With the study of a defect (r²SCAN, against HSE06's band edges, with one trapped carrier's self-interaction removed), we obtain for Ga on the Si site in keatite (SiO2) a defect formation energy at mid-gap under the most favorable growth conditions of 0.96 eV.
Calculations on Sn on Bi's site in Sr4Bi2O (I4mm) with the study of a defect (r²SCAN+rVV10, against HSE06's band edges, with one trapped carrier's self-interaction removed) yield a defect formation energy at mid-gap under the most favorable growth conditions of 0.34 eV.
Calculations on N on the Se site in orthorhombic Cd4Te3Se (Pmm2) with the study of a defect (r²SCAN+rVV10, against HSE06's band edges) yield a defect formation energy at mid-gap under the most favorable growth conditions of 2.75 eV.
With the study of a defect (r²SCAN+rVV10, against HSE06's band edges, with one trapped carrier's self-interaction removed), we obtain for Be on Al's site in HgAl2Te4 (I-4) a defect formation energy at mid-gap under the most favorable growth conditions of 0.25 eV.
Calculations on Al on the Ge site in tetragonal Ag2MgGeSe4 (I-4) with the study of a defect (r²SCAN+rVV10, against HSE06's band edges) yield a defect formation energy at mid-gap under the most favorable growth conditions of 0.29 eV.
Calculations on As on the Te site in orthorhombic CuGaTeSe (I2_12_12_1) with the study of a defect (r²SCAN+rVV10, against HSE06's band edges) yield a defect formation energy at mid-gap under the most favorable growth conditions of 0.19 eV.
Calculations on Pd on the Si site in 3C-SiC (F-43m) with the study of a defect (r²SCAN, against HSE06's band edges) yield a defect formation energy at mid-gap under the most favorable growth conditions of 5.51 eV.
Calculations on interstitial P in cubic In8SbAs7 (F-43m) with the study of a defect (r²SCAN+rVV10, against HSE06's band edges) yield a defect formation energy at mid-gap under the most favorable growth conditions of 2.77 eV and a ΔE_f of the interstitial (E_F at mid-gap, μ of the pure element) of 2.46 eV.
With the study of a defect (r²SCAN, against HSE06's band edges, with one trapped carrier's self-interaction removed), we obtain for Ca on the La site in rhombohedral Ba3La4O9 (R3) a defect formation energy at mid-gap under the most favorable growth conditions of -0.41 eV.
With the study of a defect (r²SCAN, against HSE06's band edges), we obtain for interstitial Ni in SnGeO4 (Cmmm) a defect formation energy at mid-gap under the most favorable growth conditions of 0.42 eV and a ΔE_f of the interstitial (E_F at mid-gap, μ of the pure element) of 0.30 eV.
With the study of a defect (r²SCAN, against HSE06's band edges), we obtain for Mn on the Se site in orthorhombic TeSeO4 (Ima2) a defect formation energy at mid-gap under the most favorable growth conditions of 1.93 eV.
With the study of a defect (r²SCAN, against HSE06's band edges), we obtain for interstitial H in monoclinic Lu2O2(O2) (C2/m) a defect formation energy at mid-gap under the most favorable growth conditions of 1.32 eV.
Calculations on interstitial H in rhombohedral AlS (R3m) with the study of a defect (r²SCAN+rVV10, against HSE06's band edges) yield a defect formation energy at mid-gap under the most favorable growth conditions of 0.71 eV.
Calculations on interstitial F in orthorhombic Cd2GeAs4 (Pnma) with the study of a defect (r²SCAN, against HSE06's band edges) yield a defect formation energy at mid-gap under the most favorable growth conditions of 0.82 eV and a ΔE_f of the interstitial (E_F at mid-gap, μ of the pure element) of -2.72 eV.
Calculations on Cu on Zn's site in Zn4Te3Se (P-43m) with the study of a defect (r²SCAN+rVV10, against HSE06's band edges, with one trapped carrier's self-interaction removed) yield a defect formation energy at mid-gap under the most favorable growth conditions of -0.02 eV.
Calculations on interstitial N in rhombohedral Mg4Se3S (R3m) with the study of a defect (r²SCAN+rVV10, against HSE06's band edges) yield a defect formation energy at mid-gap under the most favorable growth conditions of 3.91 eV and a ΔE_f of the interstitial (E_F at mid-gap, μ of the pure element) of 2.88 eV.